We ran transition-state theory on HSE06-D3(BJ)//r²SCAN+rVV10 with a ωB97M-V cluster correction on the reaction CH3* + H* → CH4(g) (recombinative desorption) at two top atoms that face each other across a trough (Ge-CH3 and Ge-H) on otherwise H-passivated Si(110) surface (slab model with a 1.25 nm² lateral cell) (remark: r2SCAN+rVV10 missed its lab check on barriers; a state with two lone dangling bonds may have a lower, spin-polarized form) and found that its log10 of the rate constant of crossing the barrier in s⁻¹ (from the start of the path, 400 °C) is -7.1, its log10 of the rate constant of crossing the barrier in s⁻¹ (from the start of the path, 600 °C) is -2.5, its log10 of the rate constant of crossing the barrier in s⁻¹ (from the start of the path, 800 °C) is 0.4 and its log10 of the rate constant of crossing the barrier in s⁻¹ (from the start of the path, 1000 °C) is 2.4. We ran r²SCAN+rVV10 on the band of the rock of CH3 bonded to Si (the highest in wavenumber of 3 such; 3 modes per cell) at the reacting site after the step SiMe3(NMe2) → SiMe3* + NMe2* on clean germanium (100) surface with p(2×2) dimer buckling (computational cell 1.3 nm² in area) (remark: the product may have lower forms) and found that its harmonic wavenumber of the band's lowest mode is 844 cm-1 and its harmonic wavenumber of the band's highest mode is 863 cm-1. We ran r²SCAN on an extra Y atom in amorphous ZrO2 (charge +3, Fermi level at mid-gap, mean over cells' lowest sites) (remark: not checked against measurements; a learned potential made the glass) and found that its solution energy (against bulk Y) is -6.38 eV and its solution energy (against a free Y atom) is -10.49 eV. When Nb on Hf's site in monoclinic HfO2 (P21/c) (charge 0, spin 1/2, about C1 symmetry, nucleus: O with 1 Nb at 2.16 Å and 3 Hf at 2.16 to 2.26 Å, 2.16 Å from the atom with the most spin) is calculated with HSE06, the isotropic ¹⁷O hyperfine coupling a is 1.56 MHz, the axial ¹⁷O hyperfine coupling b (A∥ = a + 2b) is -3.77 MHz, the quadrupole coupling eQVzz/h of ¹⁷O is -1.11 MHz, the field-gradient asymmetry η is 0.39, the net spin on the atom (in its Voronoi cell) is 0.032 electrons and the net p spin on the atom (in its PAW sphere) is 0.008 electrons. When a vacancy on the Ga site near the interface of Al2O3 and In0.5Ga0.5As (110) (site 1.0 Å inside In0.5Ga0.5As from interface 1, where the upper (110) face of In0.5Ga0.5As meets Al2O3, with 3 As and 1 O nearest neighbours) is calculated with HSE06 (remark: one site in one model; the defect moves or rebonds away from this site), the net spin moment (charge state +1) is 0.00 μB and the shortest distance across the vacancy, As-As (charge state +1) is 2.47 Å. We ran DD-RSH-CAM on a Ta_Zn center in MgZn7Se8 (#216) (chemically ordered alloy, 4b site, 4 Se neighbors, mean bond length 2.47 Å) and found that its distance from the Ta atom to its nearest neighbour, Se (charge 0) is 2.52 Å and its displacement of the Ta atom from the lattice site (charge 0) is 0.30 Å. When an O_i center in wurtzite AlN (#186) (net magnetization 1 μB (q = -1), 0 μB (q = -2), metastable geometry for q = -1) is calculated with HISS (remark: one charge is never the lowest (negative U)), the mass-weighted displacement ΔQ between the charge states (-1/-2) is 2.53 amu^½ Å and the largest displacement of an atom between the charge states (-1/-2) is 0.38 Å. We ran r²SCAN on an O atom (bonded to 3 In; 2.04 Å from the defect) at interstitial H (charge +1; as a hydroxyl; nearest metals In at 2.5 Å, In at 2.5 Å, In at 2.8 Å, In at 3.0 Å and In at 3.3 Å) in a-In–Ga–Zn–O with cation ratio In:Ga:Zn = 4:1:1 (remark: such values missed their lab check; a learned potential made the glass) and found that its quadrupole coupling C_Q of ¹⁷O is 4.79 MHz and its field-gradient asymmetry η is 0.56. We ran r²SCAN on an O atom (bonded to 3 In and 1 Zn; to 2 In and 2 Zn without the defect; 2.03 Å from the defect) at an O vacancy (charge 0; the missing O was bonded to 1 In and 3 Zn; nearest metals Zn at 1.6 Å, In at 1.6 Å, Zn at 2.2 Å, Zn at 2.8 Å and In at 3.3 Å) in amorphous In-Zn oxide (In:Zn = 1:2) (remark: not checked against measurements; a learned potential made the glass; it may ionize in a larger cell; with the core hole its sign may differ) and found that its initial-state O 1s binding-energy shift (relative to its element's mean in the defect-free film) is 0.07 eV and its initial-state O 1s binding-energy shift (relative to the same atom without the defect) is 0.19 eV. We ran HSE06 on Al on Ga's site next to Fe on Ga's site in beta-Ga2O3 (C2/m) (charge +1, spin 2, on the Ga site with 6 O at a mean 2.00 Å and the Ga site with 6 O at a mean 2.00 Å, about C1 symmetry, nucleus: O with 2 Ga at 1.87 to 1.99 Å, 1 Al at 1.97 Å and 1 Fe at 2.18 Å, 2.18 Å from the atom with the most spin) (remark: the ground state is unsure) and found that its principal ¹⁷O hyperfine value (smallest in size) is -7.95 MHz, its principal ¹⁷O hyperfine value (middle in size) is -8.00 MHz, its principal ¹⁷O hyperfine value (largest in size) is -20.3 MHz and its core-polarization part of the isotropic ¹⁷O hyperfine coupling is 2.99 MHz. When a single bismuth adatom at a close-packed step of Mo(110) is calculated with transition-state theory on RPBE with r²SCAN+rVV10's prefactor (remark: the same calculation in r2SCAN+rVV10 missed its lab check on barriers), the rate per path of hopping along the step's foot (25 °C) is 710000 s⁻¹, the rate per path of hopping along the step's foot (100 °C) is 1.3e+07 s⁻¹, the rate per path of hopping along the step's foot (250 °C) is 3.4e+08 s⁻¹ and the rate per path of hopping along the step's foot (400 °C) is 2.1e+09 s⁻¹. We ran r²SCAN on a Co_i center in antiferroelectric PbZrO3 (remark: this charge state isn't settled) and found that its distance from the Co atom to its nearest neighbour, O (charge +4) is 1.82 Å. We ran PBEsol on Ti diffusion along the (11-23)[1-100] symmetric tilt grain boundary in hcp Ru (remark: the same calculation in r2SCAN missed its lab check; may depend on the cell's width) and found that its activation energy including any defect formation (along [11-2-2]) is 2.82 eV, its activation energy in the easiest direction minus the bulk's is -2.57 eV and its activation energy in the easiest direction minus the bulk's, plus the segregation energy is -3.44 eV. We ran LAK on r²SCAN geometries on a Ga atom (bonded to 5 O; 3.95 Å from the defect) at an O vacancy holding one H (charge +1; as H on metal; the missing O was bonded to 1 In and 2 Ga; nearest metals Ga at 1.6 Å, In at 2.3 Å, Ga at 2.7 Å, Ga at 2.9 Å and Ga at 3.2 Å) in amorphous In-Ga mixed oxide with a molar In-to-Ga ratio of 1:5 (remark: such values missed their lab check; a learned potential made the glass; includes a lasting rearrangement of the glass; the sign means little, as η is near 1) and found that its quadrupole coupling C_Q of ⁷¹Ga is -7.3 MHz. When an In atom (bonded to 5 O; 3.67 Å from the defect) at an O vacancy with one H 2.2 Å away (charge -1; as H on metal; the missing O was bonded to 2 In and 1 Zn; the metals nearest to the vacant site are In at 1.6 Å, Zn at 1.7 Å, In at 2.4 Å, Ga at 3.3 Å and In at 3.5 Å) in a-In–Ga–Zn–O with cation ratio In:Ga:Zn = 3:1:1 is calculated with r²SCAN (remark: such values missed their lab check, which had only other elements; a learned potential made the glass; it may ionize in a larger cell; metals trap two of the electrons, and in HSE06 such forms are almost never as stable as charge +1), the quadrupole coupling C_Q of ¹¹⁵In is 309 MHz and the field-gradient asymmetry η is 0.55. We ran harmonic transition-state theory on RPBE//rev-vdW-DF2 on the reaction Hf(N(CH3)2)(NH2)(Cp)* → Hf(N(CH3)2)(Cp)* + NH2* on Hf/N-terminated HfN(100) and found that its log10 of the forward rate constant in s⁻¹ (200 °C) is 3.4, its log10 of the forward rate constant in s⁻¹ (300 °C) is 5.1, its log10 of the forward rate constant in s⁻¹ (400 °C) is 6.4 and its log10 of the backward rate constant in s⁻¹ (300 °C, per site at unit coverages) is 9.2.